Relaxed structures from a DFT study of O on As's site at the Al core of the 90° Shockley partial in AlAs (F-43m)

They can include metastable forms and reference structures, such as a clean host or a free molecule. Learned potentials proposed many of the starting structures, and made any amorphous part.

The defect in the dipole's cell (Al288As287O, charge +3), relaxed in r2SCAN:
576
Lattice="19.6482 -19.728 0.0167 22.0094 19.728 -0.0284 0 0 16.0645" pbc="T T T"
As 20.43 -16.856 0.015
Al 22.72 -16.018 0.023
As 15.679 -13.553 0.018
As 22.63 -13.56 0.014
Al 18.007 -12.735 0.014
Al 24.916 -12.705 0.019
As 10.988 -10.253 0.037
As 17.98 -10.27 0.01
As 24.901 -10.257 0.008
Al 20.303 -9.454 0.006
Al 27.207 -9.456 0.002
Al 13.312 -9.395 0.033
As 20.345 -6.989 0.001
As 27.233 -7.004 0.004
As 13.345 -6.894 0.043
Al 15.713 -6.151 0.01
Al 22.665 -6.163 -0.001
Al 29.543 -6.218 0.021
Al 8.608 -6.135 0.028
As 29.608 -3.751 0.016
As 36.284 -3.794 -0.007
As 8.524 -3.677 0.033
Al 3.821 -2.866 0.023
Al 18.211 -2.87 -0.001
As 18.491 -0.417 0.029
Al 1.1 0.417 0.015
Al 7.835 0.428 0.006
Al 20.845 0.427 -0.003
Al 14.051 0.669 0.025
As 35.475 2.834 0.012
As 21.178 2.873 -0.003
Al 23.517 3.714 -0.006
Al 37.8 3.711 -0.01
Al 16.748 3.807 -0.008
As 30.65 6.122 0.043
As 16.775 6.232 0.002
As 23.631 6.171 -0.001
Al 12.168 6.998 -0.012
Al 19.074 7.025 -0.004
Al 25.964 6.989 0.006
Al 32.987 6.978 0.012
As 12.162 9.428 -0.007
As 19.078 9.468 0.005
As 26.001 9.453 0.004
Al 14.465 10.225 0.029
Al 21.38 10.293 -0.003
Al 28.327 10.277 0.017
As 21.332 12.749 -0.005
As 28.301 12.744 0.004
Al 16.728 13.487 -0.002
Al 23.64 13.57 -0.006
As 23.522 16.029 -0.017
Al 18.892 16.832 -0.02
As 3.444 -0.418 0.071
Al 30.632 3.637 0.1
As 14.436 12.667 0.074
Al 31.926 -3.02 0.23
Al 11.596 1.112 0.259
As 32.478 -0.61 0.745
As 34.781 -0.616 1.75
As 28.841 -0.474 1.938
Al 24.367 0.429 1.926
As 10.992 2.841 1.922
As 16.979 -16.842 2.019
Al 19.291 -16.014 2.025
As 19.174 -13.557 2.021
As 26.072 -13.55 2.007
Al 14.475 -12.757 2.027
Al 21.482 -12.735 2.02
As 14.474 -10.268 2.026
As 21.453 -10.276 2.014
As 28.341 -10.282 2.005
Al 16.815 -9.455 2.02
Al 30.653 -9.52 2.011
Al 9.832 -9.384 2.048
Al 23.759 -9.449 2.015
As 30.647 -7.09 2.015
As 16.863 -6.983 2.018
As 23.792 -6.993 2.008
As 9.847 -6.873 2.041
Al 19.203 -6.17 2.01
Al 26.102 -6.188 2.008
Al 12.164 -5.969 2.03
As 5.053 -3.669 2.038
As 19.336 -3.706 2.007
As 26.197 -3.725 1.997
As 12.231 -3.393 1.974
Al 35.154 -3.048 2.019
Al 21.677 -2.867 1.998
Al 28.504 -2.935 2.014
Al 14.683 -2.815 1.957
As 22.01 -0.415 1.969
Al 17.353 0.429 2.037
Al 39.331 0.434 1.976
As 4.231 2.87 2.006
As 17.738 2.864 2.012
As 24.687 2.878 1.99
Al 34.197 3.588 2.023
Al 6.496 3.73 1.988
Al 20.059 3.704 2.01
Al 27.058 3.686 2.002
Al 13.239 3.784 1.969
As 34.147 6.088 2.009
As 13.301 6.213 2.003
As 20.172 6.16 2.007
As 27.141 6.157 2.01
Al 8.706 7.012 1.974
Al 15.609 6.991 2.011
Al 22.487 7.001 2.009
As 15.616 9.429 2.031
As 22.525 9.462 2.008
As 29.521 9.463 2.028
Al 17.914 10.256 2.015
Al 24.844 10.292 2.012
As 17.873 12.708 2.017
As 24.82 12.757 2.006
Al 20.165 13.55 2.005
Al 27.14 13.595 2.016
As 20.047 16.009 1.991
Al 22.335 16.85 1.99
As 22.01 19.306 1.998
Al 32.938 -6.306 2.124
Al 7.382 -2.802 2.083
As 7.013 -0.36 2.149
As 14.963 -0.381 2.057
Al 4.627 0.427 2.061
Al 29.488 6.971 2.054
As 31.761 2.785 2.155
As 32.894 -3.872 2.267
Al 31.074 0.414 2.474
As 38.12 -0.423 3.921
Al 27.694 0.416 3.895
Al 35.739 0.419 3.888
Al 9.869 3.765 3.945
As 20.452 -16.852 4.03
Al 22.747 -16.021 4.032
As 15.676 -13.561 4.028
As 22.632 -13.568 4.026
Al 18.004 -12.741 4.027
Al 24.927 -12.744 4.019
As 10.991 -10.264 4.043
As 17.982 -10.277 4.024
As 24.889 -10.296 4.018
Al 20.304 -9.458 4.021
Al 27.19 -9.498 4.015
Al 13.312 -9.394 4.022
As 27.19 -7.061 4.016
As 20.347 -6.996 4.016
As 13.342 -6.887 4.009
Al 29.504 -6.342 4.023
Al 22.664 -6.167 4.014
Al 15.708 -6.131 4.016
Al 8.725 -5.939 4.047
As 29.493 -3.923 4.006
As 36.289 -3.773 4.049
As 15.803 -3.659 4.006
As 22.789 -3.706 4.005
Al 3.812 -2.875 4.034
Al 18.189 -2.876 4.009
Al 25.109 -2.882 4.003
As 3.489 -0.42 4.047
As 18.533 -0.426 3.998
As 25.387 -0.424 3.971
Al 13.662 0.273 4.046
Al 1.148 0.424 4.014
Al 20.896 0.425 3.989
As 14.234 2.754 3.964
As 28.207 2.84 4.031
As 7.618 2.921 3.999
As 21.194 2.874 4.008
As 35.453 2.862 4.011
Al 16.558 3.647 3.994
Al 23.535 3.716 4
Al 37.795 3.704 3.991
As 16.696 6.11 4.014
As 9.875 6.2 3.958
As 23.649 6.179 4.01
Al 12.161 7.021 3.995
Al 19.01 6.959 4.009
Al 25.983 7.013 4.015
Al 32.989 6.965 4.023
As 12.154 9.449 4.014
As 19.05 9.417 4.016
As 26.036 9.49 4.015
Al 14.469 10.21 4.044
Al 21.356 10.266 4.014
Al 28.369 10.346 4.027
As 21.322 12.727 4.011
As 28.397 12.848 4.016
Al 16.727 13.499 4.033
Al 23.63 13.559 4.01
As 23.515 16.019 3.999
Al 18.887 16.851 3.988
As 8.83 -3.377 4.054
Al 11.366 -2.362 4.068
As 30.646 6.116 4.085
As 14.452 12.642 4.09
Al 8.192 0.516 4.164
Al 30.619 3.63 4.151
Al 31.703 -3.045 4.269
O 11.97 -0.528 4.308
As 31.182 -0.625 4.802
Al 10.64 0.437 5.189
As 28.869 -0.623 5.776
As 34.804 -0.482 5.925
Al 39.305 0.424 5.938
As 10.995 2.827 5.896
Al 13.223 3.755 5.917
As 16.963 -16.849 6.028
Al 19.284 -16.024 6.034
As 19.167 -13.565 6.036
As 26.08 -13.546 6.029
Al 14.51 -12.718 6.035
Al 21.478 -12.744 6.033
As 21.446 -10.286 6.031
As 28.348 -10.294 6.019
As 14.489 -10.242 6.024
Al 23.752 -9.462 6.023
Al 30.652 -9.507 6.042
Al 9.83 -9.396 6.048
Al 16.826 -9.443 6.028
As 16.87 -6.976 6.017
As 23.778 -7.009 6.023
As 9.848 -6.889 6.045
Al 19.208 -6.168 6.022
Al 26.089 -6.222 6.027
Al 12.183 -6.046 6.02
As 26.16 -3.77 6.02
As 5.05 -3.68 6.031
As 19.34 -3.705 6.01
Al 28.468 -3.044 6.003
Al 21.681 -2.869 6.013
Al 35.128 -2.946 6.037
Al 7.373 -2.808 6.018
As 15.005 -0.433 5.982
As 21.994 -0.416 6.005
Al 17.416 0.423 5.988
Al 24.331 0.44 5.994
As 4.246 2.879 6.023
As 17.707 2.864 6.005
As 24.668 2.886 6.014
Al 6.517 3.737 6.012
Al 20.047 3.702 6.006
Al 27.027 3.707 6.016
As 13.286 6.184 5.996
As 20.162 6.157 6.016
As 27.131 6.172 6.028
As 34.195 6.166 6.029
Al 8.723 6.993 5.977
Al 15.593 6.974 6.016
Al 22.484 6.994 6.015
As 15.61 9.414 6.048
As 22.523 9.455 6.019
As 29.514 9.475 6.04
Al 17.912 10.237 6.024
Al 24.844 10.286 6.02
As 17.882 12.685 6.027
As 24.819 12.751 6.015
Al 20.165 13.552 6.016
Al 27.14 13.586 6.015
As 20.048 16.016 5.999
Al 22.337 16.857 6.002
As 22.014 19.315 5.975
As 30.645 -7.071 6.052
Al 32.946 -6.301 6.109
As 12.273 -3.524 6.055
Al 14.696 -2.888 6.075
As 6.927 -0.382 6.079
Al 4.585 0.433 6.059
Al 34.274 3.699 6.053
Al 29.474 6.991 6.067
As 32.91 -3.862 6.197
As 31.941 2.836 6.173
Al 32.591 0.455 6.488
As 10.554 -0.357 7.726
As 25.543 -0.42 7.941
Al 27.933 0.42 7.909
Al 35.961 0.399 7.886
Al 9.881 3.738 7.915
As 20.451 -16.852 8.04
Al 22.746 -16.018 8.042
As 15.677 -13.553 8.046
As 22.639 -13.561 8.039
Al 18.005 -12.734 8.044
Al 24.926 -12.707 8.022
As 17.978 -10.269 8.041
As 24.904 -10.26 8.03
Al 20.301 -9.454 8.038
Al 27.216 -9.472 8.028
Al 13.32 -9.425 8.036
As 20.344 -6.99 8.034
As 27.235 -7.016 8.035
As 13.36 -6.939 8.012
Al 15.722 -6.178 8.037
Al 22.665 -6.165 8.031
As 29.606 -3.753 8.049
As 36.282 -3.798 8.024
As 15.872 -3.714 8.046
As 22.794 -3.7 8.023
Al 3.836 -2.862 8.044
Al 18.228 -2.885 8.028
Al 25.118 -2.868 8.019
Al 10.898 -2.81 8.017
As 18.523 -0.43 7.996
As 38.266 -0.434 7.974
Al 1.13 0.422 8.029
Al 20.871 0.424 8
Al 14.383 0.634 8.021
As 35.473 2.834 8.043
As 7.637 2.885 8.024
As 21.175 2.873 8.014
As 28.237 2.86 8.001
As 14.301 3.015 8.002
Al 16.659 3.745 8.022
Al 23.518 3.716 8.018
Al 37.799 3.711 8.019
As 9.872 6.174 7.976
As 16.728 6.18 8.031
As 23.631 6.174 8.027
Al 12.16 6.986 8.006
Al 19.042 6.993 8.028
Al 25.966 6.993 8.036
Al 32.986 6.973 8.04
As 12.16 9.416 8.022
As 19.062 9.444 8.035
As 26.005 9.46 8.034
Al 21.368 10.281 8.027
Al 28.333 10.288 8.049
As 21.331 12.742 8.024
As 28.318 12.762 8.033
Al 16.725 13.482 8.028
Al 23.641 13.57 8.022
As 23.533 16.032 8.01
Al 18.889 16.829 8.01
As 10.987 -10.261 8.059
Al 29.541 -6.22 8.053
Al 8.629 -6.114 8.06
As 8.563 -3.641 8.056
As 3.492 -0.41 8.068
Al 8.071 0.45 8.053
Al 30.632 3.635 8.13
As 30.649 6.119 8.072
Al 14.462 10.217 8.057
As 14.434 12.66 8.105
Al 31.923 -3.021 8.263
As 32.474 -0.612 8.777
As 34.778 -0.617 9.782
Al 11.08 0.621 9.856
As 16.98 -16.838 10.046
Al 19.294 -16.012 10.046
As 19.175 -13.555 10.049
As 26.069 -13.516 10.024
Al 21.484 -12.734 10.045
As 21.452 -10.276 10.044
As 28.35 -10.305 10.031
Al 23.759 -9.452 10.04
Al 30.655 -9.524 10.04
As 30.647 -7.094 10.046
As 23.791 -6.994 10.039
Al 19.201 -6.173 10.044
Al 26.102 -6.191 10.036
Al 12.187 -6.117 10.015
As 19.341 -3.706 10.044
As 26.196 -3.727 10.029
As 12.253 -3.631 9.956
Al 35.153 -3.049 10.049
Al 14.668 -2.89 10.012
Al 21.681 -2.868 10.03
Al 28.503 -2.936 10.046
As 28.837 -0.475 9.972
As 15.103 -0.432 10.037
As 22.007 -0.415 9.995
Al 17.477 0.425 10.02
Al 24.365 0.427 9.955
Al 39.329 0.436 9.994
As 4.239 2.874 10.034
As 17.735 2.871 10.027
As 24.685 2.876 10.015
As 10.922 3.001 10.024
Al 20.064 3.709 10.026
Al 27.056 3.681 10.03
Al 6.485 3.78 10.004
As 27.136 6.149 10.039
As 34.146 6.085 10.039
As 13.286 6.211 10.034
As 20.17 6.162 10.035
Al 8.723 6.982 9.995
Al 15.602 6.986 10.046
Al 22.487 7.002 10.036
As 22.523 9.463 10.038
Al 17.911 10.252 10.045
Al 24.843 10.291 10.04
As 17.872 12.704 10.046
As 24.819 12.758 10.035
Al 20.164 13.548 10.033
Al 27.139 13.593 10.042
As 20.047 16.007 10.019
Al 22.335 16.851 10.014
As 22.007 19.307 9.997
Al 14.474 -12.76 10.056
As 14.471 -10.273 10.052
Al 16.813 -9.462 10.054
Al 9.822 -9.416 10.075
As 16.861 -6.99 10.056
As 9.835 -6.919 10.069
As 5.049 -3.665 10.066
Al 7.373 -2.805 10.09
As 7.075 -0.343 10.143
Al 4.66 0.435 10.058
Al 34.195 3.586 10.054
Al 13.234 3.787 10.064
Al 29.483 6.958 10.084
As 15.611 9.424 10.062
As 29.511 9.445 10.058
Al 32.938 -6.309 10.154
As 31.76 2.783 10.186
As 32.894 -3.873 10.299
Al 31.071 0.412 10.507
As 11.829 -0.478 11.863
As 38.127 -0.421 11.947
Al 27.686 0.414 11.93
Al 35.743 0.42 11.918
Al 24.92 -12.732 12.049
As 24.887 -10.288 12.048
Al 27.192 -9.502 12.037
As 27.191 -7.063 12.043
Al 22.663 -6.168 12.047
As 29.493 -3.923 12.038
As 22.787 -3.706 12.041
Al 11.157 -2.868 12.021
Al 18.193 -2.871 12.043
Al 25.107 -2.883 12.035
As 3.456 -0.419 12.017
As 18.539 -0.42 12.046
As 25.376 -0.424 12.007
Al 1.126 0.425 12.015
Al 20.9 0.424 12.021
As 14.336 2.893 12.032
As 21.198 2.873 12.026
As 35.453 2.863 12.042
Al 16.65 3.714 12.046
Al 23.535 3.711 12.025
Al 37.795 3.708 12.022
As 9.865 6.227 12.029
As 23.645 6.174 12.037
Al 12.159 7.025 12.045
Al 19.037 6.984 12.045
Al 25.977 6.999 12.044
As 19.059 9.435 12.048
As 12.155 9.452 12.047
As 26.021 9.472 12.045
Al 21.363 10.274 12.046
As 21.322 12.732 12.041
As 28.356 12.8 12.048
Al 23.628 13.56 12.04
As 23.507 16.018 12.027
Al 18.889 16.853 12.017
As 20.443 -16.851 12.054
Al 22.736 -16.017 12.058
As 15.673 -13.554 12.064
As 22.629 -13.565 12.053
Al 18.004 -12.741 12.059
As 10.989 -10.28 12.076
As 17.979 -10.277 12.06
Al 20.302 -9.458 12.054
Al 13.315 -9.419 12.063
As 20.343 -6.994 12.052
As 13.341 -6.926 12.054
Al 29.505 -6.342 12.054
Al 15.699 -6.144 12.056
Al 8.675 -6.039 12.082
As 36.291 -3.771 12.079
As 15.805 -3.666 12.053
As 8.694 -3.512 12.09
Al 3.799 -2.872 12.061
Al 14.09 0.459 12.074
As 28.202 2.837 12.063
As 7.534 3.035 12.057
Al 9.817 3.801 12.098
As 30.642 6.108 12.116
As 16.726 6.159 12.051
Al 32.986 6.955 12.056
Al 14.471 10.213 12.077
Al 28.351 10.31 12.059
As 14.454 12.644 12.121
Al 16.729 13.501 12.063
Al 30.616 3.625 12.183
Al 31.703 -3.044 12.301
Al 7.959 0.638 12.257
As 31.181 -0.624 12.835
Al 10.253 0.566 13.382
As 28.867 -0.622 13.808
As 19.334 -3.697 14.05
Al 28.468 -3.044 14.036
Al 21.675 -2.865 14.048
As 34.811 -0.479 13.958
Al 24.316 0.439 14.032
Al 39.308 0.424 13.967
As 17.764 2.871 14.044
As 24.66 2.884 14.047
Al 20.079 3.706 14.038
Al 27.021 3.702 14.049
As 13.296 6.204 14.038
As 20.179 6.163 14.049
Al 8.699 7.026 14.031
Al 22.493 6.995 14.047
As 24.804 12.739 14.048
Al 20.168 13.557 14.048
As 20.047 16.02 14.031
Al 22.336 16.859 14.034
As 22.019 19.318 14
As 16.959 -16.849 14.059
Al 19.279 -16.025 14.065
As 19.166 -13.566 14.068
As 26.054 -13.51 14.078
Al 14.508 -12.712 14.078
Al 21.477 -12.744 14.066
As 21.446 -10.286 14.063
As 28.341 -10.268 14.056
As 14.483 -10.232 14.081
Al 23.753 -9.464 14.059
Al 30.653 -9.502 14.077
Al 9.825 -9.415 14.083
Al 16.823 -9.44 14.066
As 30.647 -7.067 14.084
As 16.863 -6.972 14.06
As 23.779 -7.01 14.056
As 9.84 -6.918 14.085
Al 32.949 -6.298 14.141
Al 19.202 -6.162 14.059
Al 26.089 -6.222 14.055
Al 12.187 -6.088 14.083
As 26.16 -3.769 14.051
As 5.008 -3.705 14.066
As 12.26 -3.593 14.104
Al 35.132 -2.944 14.069
Al 7.311 -2.818 14.083
Al 14.675 -2.833 14.084
As 6.711 -0.412 14.091
As 15.076 -0.389 14.115
As 21.973 -0.411 14.054
Al 4.44 0.42 14.078
Al 17.43 0.426 14.067
As 4.195 2.878 14.063
As 11.014 2.876 14.078
Al 34.275 3.7 14.087
Al 6.445 3.781 14.085
Al 13.292 3.773 14.051
As 27.125 6.165 14.061
As 34.194 6.167 14.065
Al 15.608 6.992 14.062
Al 29.47 6.98 14.1
As 15.616 9.43 14.083
As 22.522 9.455 14.052
As 29.507 9.46 14.074
Al 17.919 10.247 14.059
Al 24.84 10.277 14.054
As 17.884 12.694 14.059
Al 27.12 13.565 14.052
As 32.913 -3.858 14.228
As 31.942 2.836 14.206
Al 32.594 0.456 14.52
As 10.044 -0.517 15.603
Al 27.931 0.422 15.941
Al 35.968 0.399 15.921
Al 10.845 -2.811 16.008
As 25.541 -0.419 15.973
As 38.277 -0.431 16.01
As 7.617 2.893 16.042
As 28.236 2.862 16.035
As 9.858 6.235 16.027
As 15.853 -3.69 16.059
As 22.793 -3.698 16.056
Al 25.118 -2.868 16.051
As 14.473 3.065 16.052
Al 9.849 3.815 16.052
